An In atom (bonded to 5 O; 3.16 Å from the defect) at an O vacancy holding one H (charge +1; as H on metal; the missing O was bonded to 1 In, 1 Ga and 1 Zn; nearest metals Zn at 1.9 Å, In at 2.2 Å, Zn at 2.7 Å, Ga at 2.9 Å and In at 3.2 Å) in InGaZnO4 in a low-density amorphous state at 5.24 g/cm³ was studied in DFT (r2SCAN) (remark: not checked against measurements; a learned potential made the glass; without the cell's charged background, about 0.2 eV higher per unit of positive charge; with the core hole its sign may differ), where its initial-state In 1s binding-energy shift (relative to its element's mean in the defect-free film) equals -0.10 eV and its initial-state In 1s binding-energy shift (relative to the same atom without the defect) equals 0.08 eV.